formula	space group	method	calculated band gap [eV]
Cs₂Sr₂AsBi	P4mm, No. 99	vdW-DF3-opt1	0.9